Calculated properties

We ran r2SCAN meta-GGA on a (111)-oriented RbPO3 surface [Cmcm, no. 63] and found that its ionization potential is 7.0 eV.
When a (100)-oriented AuInSe2 surface [P4_2/m, no. 84] is calculated with r2SCAN meta-GGA, the ionization potential is 6.3 eV.
We ran r2SCAN meta-GGA on a (010)-oriented LiSbSe2 surface [Cm, no. 8] and found that its ionization potential is 4.9 eV.
When a (110)-oriented Al2SiSe surface [I-42d, no. 122] is calculated with r2SCAN meta-GGA, the ionization potential is 5.3 eV.
We ran r2SCAN meta-GGA on a (110)-oriented InVO4 surface [Pnc2, no. 30] and found that its ionization potential is 7.0 eV.
We ran r2SCAN meta-GGA on a (10-11)-oriented RbAu surface [P6_3/mmc, no. 194] and found that its ionization potential is 3.0 eV.
When a (100)-oriented B2S3 surface [I2_13, no. 199] is calculated with r2SCAN meta-GGA, the ionization potential is 6.1 eV.
When a (1-10)-oriented Bi6RuO12 surface [P-1, no. 2] is calculated with r2SCAN meta-GGA, the ionization potential is 4.5 eV.
When the (310) surface of FeBe3H4 [P-43m] (no spin) is calculated with DFT (PBEsol), the ionization potential is 5.0 eV.
When a (001)-oriented Li15Mn4O(PO4)3P4 surface [P-42m, no. 111] is calculated with r2SCAN meta-GGA, the ionization potential is 3.0 eV.
We ran r2SCAN meta-GGA on a (001)-oriented CaB2O4-I surface and found that its ionization potential is 6.5 eV.
We ran r2SCAN+rVV10 on a (001)-oriented Zn2SbAs surface [P2_12_12_1, no. 19] and found that its ionization potential is 4.7 eV.
We ran r2SCAN meta-GGA on the (01-12) surface of AcAgO2 [R-3m] and found that its ionization potential is 4.4 eV.
When a (010)-oriented Na3MoN3 surface [Pc, no. 7] is calculated with r2SCAN meta-GGA, the ionization potential is 2.9 eV.
We ran r2SCAN meta-GGA on a (101)-oriented anatase-type ZrO2 surface and found that its ionization potential is 7.5 eV.
We ran r2SCAN meta-GGA on the (100) surface of MnO [P42/mnm] and found that its ionization potential is 4.4 eV.
When a (10-14)-oriented NaCrSe2 surface [R-3m, no. 166] is calculated with r2SCAN meta-GGA, the ionization potential is 4.8 eV.
When a (110)-oriented chalcopyrite CdSnAs2 surface is calculated with r2SCAN+rVV10, the ionization potential is 5.2 eV.
When a (100)-oriented Na2CuSb surface [Cmcm, no. 63] is calculated with r2SCAN meta-GGA, the ionization potential is 2.5 eV.
When a (101)-oriented surface of AlO(NO3) [Pnma, no. 62] is calculated with r2SCAN meta-GGA, the ionization potential is 8.4 eV.
When a (001)-oriented RbLu(NO3)4 surface [P-42_1c, no. 114] is calculated with r2SCAN meta-GGA, the ionization potential is 8.3 eV.
We ran r2SCAN meta-GGA on a (011)-oriented Y3BO3N2 surface [Pmmm, no. 47] and found that its ionization potential is 5.1 eV.